AM05 gives Ba2TiRuO6 (Fm-3m) a calculated band gap Eg of 0.00 eV. HSE06 hybrid DFT gives Zr2PtSi2(100) surface (P4/mbm) (9.5 Å film) a mean density of states in a window of roughly ±0.2 eV centred on EF of 0.362 states/eV per atom. GGA-PBEsol gives Fe3Ga2 (R-3m) a mean density of states in a window of roughly ±0.2 eV centred on EF of 0.662 states/eV per atom, a DOS spin polarization near EF of -38.42 %, an isotropic shear modulus μ (Hill approximation) of 29.83 GPa, a Young's modulus E in the Hill approximation of 83.66 GPa, an elastic stiffness constant C11 of 274.2 GPa and an elastic stiffness constant C12 of 145.1 GPa. r²SCAN+D3(BJ)+SOC predicts that a Te substitutional on Se (site 1 of 2) in Sc5SbSe4 (C2/m) (1 in 12) has a mean density of states in a window of roughly ±0.4 eV centred on EF of 0.566 states/eV per atom. GGA-PBEsol gives neutral interstitial O in L21 ZrAu2In (32-atom cell) a mean density of states in a window of roughly ±0.4 eV centred on EF of 0.390 states/eV per atom. BEEF-vdW gives ordered CoIn0.2Al0.8(110) surface (P4/mmm) (8.0 Å film) (remark: doubtful: it includes the strain energy of another functional's geometry) a surface energy per unit area of 1.96 J/m². GGA-PBEsol gives the (101) surface of SrHF (P4/nmm) (13.3 Å film) a CBM depth below vacuum of 1.73 eV. HSE06 hybrid DFT predicts that a Hf substitutional on W in scheelite SrWO4 (I4_1/a) (25% Hf) has a total magnetic moment per cell of 2 μ_B. r2SCAN meta-GGA gives ScNiP(010) surface (Pnma) (7.4 Å film) an average nearest-neighbour interatomic distance of 2.366 Å, a vertical distance between the film's topmost and bottommost nuclei of 5.713 Å and a minimum atomic pair distance r_min of 2.198 Å. r2SCAN meta-GGA predicts that CuMnBiSe3 (P2_1/m) (remark: not the ground state) has a ΔHf of -0.47 eV/atom. GGA-PBEsol gives WS2O (Cmme) an isotropic shear modulus μ (Hill approximation) of 25.26 GPa, a Young's modulus E in the Hill approximation of 62.10 GPa, a Poisson's ratio from the Hill-averaged bulk and shear moduli of 0.229, a longitudinal acoustic velocity (polycrystalline average) of 3.867 km s⁻¹, an isotropic aggregate VS of 2.291 km s⁻¹ and a Debye temperature ΘD from the average sound velocity of 266.5 K. TASK gives a Cr substitutional on Sn in Cd2SnSe4 (I-4) (1 in 5) a total magnetic moment per cell of 2 μ_B and a maximum spin magnetic moment on a single atom of 2.807 μ_B. r2SCAN meta-GGA predicts that HfNi6Ge6(10-11) surface (P6/mmm) (7.6 Å film) has a surface energy per unit area of 1.30 J/m². GGA-PBEsol predicts that the (100) surface of InGa4As5 (I-4m2) (8.1 Å film) has a VBM depth below vacuum of 4.88 eV. HSE06 hybrid DFT gives Ca2SnSe4(010) surface (Pbam) (5.8 Å film) a calculated min. direct gap of 1.935 eV. HISS+SOC predicts that CdZn4Se4Te(11-20) surface (R3m) (8.2 Å film) has a CBM depth below vacuum of 3.49 eV. GGA-PBEsol gives a Cd substitutional on Al (next to 3 Al, 12 Fe and 1 Nb) in NbFe8Al3 (P3m1) (1 in 9) a mean density of states in a window of roughly ±0.4 eV centred on EF of 1.000 states/eV per atom, a DOS spin polarization near EF of 2.17 %, a total magnetic moment per cell of 31.52 μ_B and a maximum spin magnetic moment on a single atom of 1.618 μ_B. r2SCAN meta-GGA predicts that the (100) surface of LiFeO3 (Pnna) (4.8 Å film) (remark: not the ground state; doubtful: the result may have an error that comes from the set-up or the analysis) has a maximum spin magnetic moment on a single atom of 2.103 μ_B. MACE-MPA-0+D3(BJ) (machine-learned potential) gives In3Ga3P2As4 (C222) an isotropic shear modulus μ (Hill approximation) of 28.03 GPa, a Young's modulus E in the Hill approximation of 73.77 GPa, a max. Γ phonon freq. (computed cell) of 329.9 cm-1, a Poisson's ratio from the Hill-averaged bulk and shear moduli of 0.316, a Vickers hardness (empirical model) of 4.232 GPa and a longitudinal acoustic velocity (polycrystalline average) of 4.521 km s⁻¹. DFT-LDA gives Ti2SnN(11-20) surface (R3m) (6.1 Å film) a mean density of states in a window of roughly ±0.2 eV centred on EF of 0.602 states/eV per atom. PET-OMAD-S (machine-learned potential) predicts that TlSe-type KInS2 has a bulk modulus B0 of 25 GPa. GGA-PBEsol gives a neutral Sb vacancy in Ga4PAs2Sb (Amm2) (32-atom cell, from the pure elements) a formation enthalpy of 1.96 eV. HSE06 hybrid DFT gives a neutral H vacancy in CeC3O6H3 (R3m) (26-atom cell, from the pure elements) (remark: doubtful: it includes the strain energy of another functional's geometry) a formation enthalpy of 2.11 eV. SOGGA gives Ge substituting for Si in BeHfSi (P63/mmc) (1 in 24) an energy of substitution of 0.33 eV.